| Formula | Case | Theory | Remark | Result |
|---|---|---|---|---|
| Cl/W(110) with 7.1 Cl per nm² added to the bare surface | one impact of a neutral 25 eV Ar atom, incident along the normal, aimed at a point 0.1 Å from the highest atom, which is Cl, on a line that passes 0.08 Å from Cl 1.9 Å above the top and 1.30 Å from W 0.1 Å below the top, slab at 0 K, at the moment of the greatest force on the projectile | r2SCAN molecular dynamics | one trajectory, not a mean | force on the projectile 31.3 eV/Å; distance from the projectile to the nearest Cl atom 1.61 Å; depth of the projectile (below the host's highest atom, negative above it) -3.31 Å; kinetic energy of the projectile 7.39 eV |
| F/Si(100)-(2×1) (two F per dimer, one on each atom) | one impact of a neutral 50 eV Ar atom, incident at 55° from the normal, on a line that passes 1.84 Å from F 1.5 Å above the top and 1.23 Å from F 1.5 Å above the top, slab at 0 K, at the moment of the greatest force on the projectile | r2SCAN molecular dynamics | one trajectory, not a mean | force on the projectile 30.9 eV/Å; distance from the projectile to the nearest Si atom 1.60 Å; depth of the projectile (below the host's highest atom, negative above it) -0.56 Å; kinetic energy of the projectile 23.60 eV |
| pristine TiN(100) | one impact of a neutral 50 eV Ar atom, incidence along the surface normal, lateral distance 0.63 Å to an N at the top and 1.49 Å to a Ti 0.2 Å below the top, slab temperature 0 K, at peak projectile force | r2SCAN molecular dynamics | one trajectory, not a mean | force on the projectile 28.2 eV/Å; distance from the projectile to the nearest N atom 1.48 Å; depth of the projectile (below the host's highest atom, negative above it) -0.47 Å; kinetic energy of the projectile 17.54 eV |
| SiO₂ α-quartz (0001) with 9.7 Q2 (geminal) silanols per nm² | one impact of a neutral 25 eV Ar atom, incident along the normal, aimed at a point 0.1 Å from the highest Si atom, on a line that passes 1.36 Å from O at the top and 1.42 Å from O 0.2 Å below the top, slab at 0 K, at the moment of the greatest force on the projectile | r2SCAN molecular dynamics | one trajectory, not a mean | force on the projectile 28.0 eV/Å; distance from the projectile to the nearest Si atom 1.64 Å; depth of the projectile (below the host's highest atom, negative above it) -0.53 Å |
| Ge(100)-(2×1), with one Cl on each dimer atom | one impact of a neutral 50 eV Ar atom, incident along the normal, aimed at a point 0.1 Å from the middle of the widest gap between the top atoms, on a line that passes 0.09 Å from Ge 2.6 Å below the top and 1.91 Å from Ge 4.0 Å below the top, slab at 0 K, at the moment of the greatest force on the projectile | r2SCAN molecular dynamics | one trajectory, not a mean | force on the projectile 109.2 eV/Å; distance from the projectile to the nearest Ge atom 1.34 Å; kinetic energy of the projectile 3.95 eV |
| fluorinated monoclinic HfO₂(1̄11) surface with 18.3 F atoms per nm² | one impact of a neutral 25 eV Cl atom, normal incidence, impact parameter 1.14 Å to F (1.0 Å above the top) and 1.30 Å to Hf (0.5 Å below the top), slab at 0 K, at the instant of peak force on the projectile | r2SCAN molecular dynamics | one trajectory, not a mean | force on the projectile 20.2 eV/Å; distance from the projectile to the nearest Hf atom 1.89 Å; depth of the projectile (below the host's highest atom, negative above it) -0.59 Å; kinetic energy of the projectile 6.96 eV |